Within HSE06+BSE, ordered Sc0.5In0.5N (P-4m2) (-0.75% uniaxial deformation along [001]) is found to have a n(589 nm) with excitonic effects of 2.804. ordered Mg1.5Zn0.5SnO4 (R-3m) was studied in HSE06+BSE, where its n(589 nm) with excitonic effects equals 2.024.